Computed values

Calculations on NbTe4 [P4/mcc] with r2SCAN+rVV10 yield a surface energy of the lowest termination of the easiest face of 0.26 J/m² and a work function of the lowest termination of the easiest face of 4.85 eV. With r2SCAN meta-GGA, we obtain for TaSrN2 [R-3m] a surface energy of the lowest termination of the easiest face of 0.78 J/m² and a work function of the lowest termination of the easiest face of 1.49 eV. With r2SCAN+rVV10, we obtain for GaZnBa3 [Cmcm] a surface energy of the lowest termination of the easiest face of 0.27 J/m² and a work function of the lowest termination of the easiest face of 2.57 eV. Calculations on Ho14Si4As13 [P-3m1] (element: Si) with r2SCAN meta-GGA yield a surface energy of the lowest termination of the easiest face of 0.68 J/m², a work function of the lowest termination of the easiest face of 4.84 eV and a share of Si in the easiest face as seen from above of 85 %. With r2SCAN meta-GGA, we obtain for Be31La2Si2 [P-3] (element: Si) a surface energy of the lowest termination of the easiest face of 1.83 J/m², a work function of the lowest termination of the easiest face of 5.39 eV and a share of Si in the easiest face as seen from above of 0.00 %. Calculations on PdBaGe3 [I4mm] (element: Pd) with r2SCAN meta-GGA yield a surface energy of the lowest termination of the easiest face of 0.64 J/m² and a share of Pd in the easiest face as seen from above of 1 %. Calculations on Ti5ZrRaO3N5 [I4/mmm] with r2SCAN meta-GGA yield a surface energy of the lowest termination of the easiest face of 0.43 J/m². With r2SCAN meta-GGA, we obtain for Sc4YBaTe8 [P2/m] a surface energy of the lowest termination of the easiest face of 0.32 J/m² and a work function of the lowest termination of the easiest face of 4.35 eV.